First-principles data

Q: What does r²SCAN give for Ag3SF (C2/m)?
A: The mean Ag Bader volume is 18.0 Å³, the mean S Bader volume is 19.3 Å³ and the mean F Bader volume is 12.9 Å³.

Q: What does r²SCAN+rVV10 give for C3H10CdCl2O2S (Pna21)?
A: The 2p orbital population per O atom (occupied states) is 4.9, the occupied O 2p band center relative to the valence band maximum is -3.34 eV, the 3p orbital population per S atom (occupied states) is 2.7, the occupied S 3p band center relative to the valence band maximum is -4.06 eV, the 3p orbital population per Cl atom (occupied states) is 5.7 and the occupied Cl 3p band center relative to the valence band maximum is -1.23 eV.

Q: What does r²SCAN give for Ca4Ag3Sn (No. 166)?
A: The cell volume per atom is 25.8 Å³/atom.

Task: estimate the r²SCAN result for Ca2Pt2ZnIn3 (No. 8).
Answer: Im ε_inter at ħω = 3 eV 14 and Im ε_inter at ħω = 5 eV 3.8

Q: What does HSE06 give for Ag6SeF12 (No. 148)?
A: The calculated energy gap for one spin direction is 4.08 eV.

Task: estimate the r²SCAN result for ScCu4Ag (F-43m).
Answer: cell volume per atom 13.9 Å³/atom

Q: What does r²SCAN+rVV10 give for MgPo (F-43m)?
A: The density-of-states mass of conduction electrons is 0.11 m₀, the effective DOS N_c (T = 300 K) is 9.8e+17 per cm³, the energy difference between the first and second conduction bands is 3.78 eV, the hole effective mass is 0.83 m₀, the density of states effective mass of holes is 3.0 m₀ and the valence-band effective DOS at 300 K is 1.3e+20 per cm³.

Task: estimate the r²SCAN result for SrAu2Si2 (No. 139).
Answer: g(E_F) 0.41 per eV per atom

Task: estimate the r²SCAN result for Ba7Ca2 (No. 162).
Answer: ΔH_f 0.01 eV atom⁻¹

Task: estimate the r²SCAN result for HfNb2In (No. 44).
Answer: real relative permittivity (n² − k²) at 633 nm -3.5 and imaginary permittivity ε″ at 633 nm 21

Q: What does r²SCAN+rVV10 give for K3Y3MnS8 (No. 166)?
A: The effective mass of conduction electrons within the a–b plane is 1.0 m₀ and the electron effective mass along c is 3.0 m₀.

Task: estimate the r²SCAN+U result for Sr12Mn6O23 (No. 2).
Answer: ΔH_f -2.75 eV atom⁻¹

Task: estimate the r²SCAN result for CoPtSn4 (No. 166).
Answer: Co 3d projected DOS at the Fermi level (states/eV per Co atom) 0.36, Pt 5d projected DOS at the Fermi level (states/eV per Pt atom) 0.091, Sn 5s projected DOS at the Fermi level (states/eV per Sn atom) 0.046 and Sn 5p projected DOS at the Fermi level (states/eV per Sn atom) 0.18

Task: estimate the r²SCAN result for Y6AuS5 (No. 12).
Answer: cell volume per atom 22.0 Å³/atom

Task: estimate the r²SCAN result for Mg2MnPd8 (No. 12).
Answer: magnitude of the Mn quadrupole coupling constant 4.11 MHz and highest zero-field quadrupole resonance frequency of the Mn nuclei 1.19 MHz

Task: estimate the r²SCAN result for Hf2Nb2Au (No. 139).
Answer: Hf 5d projected DOS at the Fermi level (states/eV per Hf atom) 0.69, Nb 4d projected DOS at the Fermi level (states/eV per Nb atom) 0.80 and Au 5d projected DOS at the Fermi level (states/eV per Au atom) 0.10

Q: What does r²SCAN+rVV10 give for Cs3Ca2NpS6 (No. 12)?
A: The hole effective mass along a direction 8° from [101] is 4.5 m₀, the effective mass of holes in the b direction is 12 m₀ and the hole effective mass along a direction 18° from [10−1] is 13 m₀.

Task: estimate the r²SCAN result for Ca2PtGa7 (No. 115).
Answer: ρλ figure of merit along the worst transport axis 37.4 ×10⁻¹⁶ Ω m²

Q: What does r²SCAN give for La5Ru2Ag (No. 140)?
A: The cell volume per atom is 28.2 Å³/atom.

Task: estimate the r²SCAN result for Pd8AuBi2 (No. 44).
Answer: Pd 4d projected DOS at the Fermi level (states/eV per Pd atom) 0.43, Au 5d projected DOS at the Fermi level (states/eV per Au atom) 0.15, Bi 6s projected DOS at the Fermi level (states/eV per Bi atom) 0.12 and Bi 6p projected DOS at the Fermi level (states/eV per Bi atom) 0.51

Task: estimate the r²SCAN+rVV10 result for Ag14Sn2Te9 (No. 2).
Answer: density-of-states mass of conduction electrons 0.26 m₀, effective DOS N_c (T = 300 K) 3.3e+18 per cm³, energy difference between the first and second conduction bands 0.44 eV, hole effective mass 0.64 m₀, density of states effective mass of holes 1.3 m₀ and valence-band effective DOS at 300 K 3.5e+19 per cm³

Task: estimate the r²SCAN result for Zr2Pt2GaBi (I-42d).
Answer: energy separation between the two highest valence bands 0.00 eV

Task: estimate the r²SCAN result for Zr3Cu4 (No. 139).
Answer: ratio of absorption cross-section to particle volume for a small sphere suspended in water at wavelengths of 400 to 700 nm 13 μm²/μm³ and ratio of absorption cross-section to particle volume for a small sphere suspended in water at wavelengths of 700 to 1350 nm 4.6 μm²/μm³

Q: What does r²SCAN give for RhSnBi (No. 216)?
A: The nearest-neighbour bond length d(Rh–Bi) is 2.83 Å and the nearest-neighbour bond length d(Rh–Sn) is 2.83 Å.